Task: estimate the r²SCAN result for the (100) surface of LaNi2Zn3 (Pnma) (no spin).
Answer: work function 4.13 eV

Task: estimate the r²SCAN result for the (100) facet of IrCu<sub>17</sub>P<sub>9</sub> (I-4m2).
Answer: work function 4.70 eV

Q: What does r²SCAN give for the (001) surface of Y8ZrN11 (P4/mmm)?
A: The work function is 2.90 eV.

Task: estimate the r²SCAN result for the (11-22) facet of Hf<sub>10</sub>Ge<sub>7</sub> (P-31m).
Answer: work function 4.08 eV

Q: What does r²SCAN give for the (001) facet of SrCa<sub>2</sub>Ni<sub>3</sub>Ir<sub>3</sub> (P2) (no spin)?
A: The work function is 2.39 eV.

Q: What does r²SCAN give for the (150) facet of Ti<sub>2</sub>TaN<sub>3</sub> (Immm)?
A: The work function is 2.79 eV.

Task: estimate the r²SCAN result for the (02-21) facet of MnFe<sub>6</sub>Co (R-3m).
Answer: work function 4.00 eV

Q: What does r²SCAN give for the (100) facet of Y<sub>4</sub>ON<sub>3</sub> (I4/mmm)?
A: The work function is 1.51 eV.

Q: What does GGA-PBEsol give for the (001) facet of ordered Zr<sub>0.2</sub>Ti<sub>0.8</sub>N (I4/m)?
A: The work function is 2.77 eV.

Task: estimate the r²SCAN result for the (110) facet of TiAl<sub>2</sub> (Immm).
Answer: work function 3.81 eV

Task: estimate the GGA-PBEsol result for the (061) surface of HfIn (Cmcm).
Answer: work function 4.43 eV

Q: What does r²SCAN give for the (100) facet of ordered IrGe<sub>0.5</sub>Si<sub>0.5</sub> (P2<sub>1</sub>/c)?
A: The work function is 4.75 eV.

Q: What does r²SCAN+rVV10 give for the (102) surface of Cu3PSe4 (I-42m)?
A: The work function is 5.49 eV.

Q: What does GGA-PBEsol give for the (010) surface of TaSn2 (Fddd)?
A: The work function is 4.20 eV.

Task: estimate the r²SCAN result for the (10-17) facet of Ti<sub>3</sub>Cr<sub>2</sub>Tc<sub>2</sub> (R-3m).
Answer: work function 4.51 eV

Q: What does r²SCAN give for the (221) surface of LiRhAl2 (Cmme)?
A: The work function is 3.15 eV.

Q: What does r²SCAN give for the (100) facet of YHf<sub>2</sub>WRe<sub>5</sub> (C222<sub>1</sub>)?
A: The work function is 4.05 eV.

Task: estimate the r²SCAN result for the (11-20) facet of NiSe (R3m).
Answer: work function 5.12 eV

Task: estimate the r²SCAN result for the (111) facet of PtSi<sub>2</sub> (Fm-3m).
Answer: work function 4.46 eV

Q: What does r²SCAN give for the (114) facet of ordered Ta<sub>0.75</sub>Nb<sub>0.25</sub>Re (I4/mmm)?
A: The work function is 4.77 eV.

Q: What does r²SCAN give for the (0001) facet of Zn<sub>8</sub>Hf<sub>12</sub>N<sub>9</sub> (P-3)?
A: The work function is 4.09 eV.

Q: What does r²SCAN give for the (105) facet of Ac<sub>3</sub>GeS<sub>2</sub> (Immm)?
A: The work function is 2.30 eV.

Task: estimate the GGA-PBEsol result for the (211) surface of TaNbRe2 (Fm-3m).
Answer: work function 4.16 eV

Task: estimate the r²SCAN result for the (0001) facet of Nb<sub>14</sub>CoB<sub>30</sub> (P6/mmm).
Answer: work function 3.30 eV